Calculations on the neutral copper vacancy (VCu) in tetragonal Ni5Cu4 in I4/mmm, #139 (simulation box of 27 atoms) with r²SCAN yield a DOS within ~0.4 eV of EF of 0.969 states/eV per atom, a spin polarisation near the Fermi level of -62.94 %, a total spin magnetic moment of the cell of 8.778 Bohr magnetons and a highest spin magnetic moment among all atomic sites of 0.689 Bohr magnetons.